Computed values

MoS₄ [No. 1]; r2SCAN+rVV10; shear modulus 14 GPa; Young's modulus 35 GPa
TiPd₂Cu [No. 123]; LDA; shear modulus 32 GPa; Young's modulus 91 GPa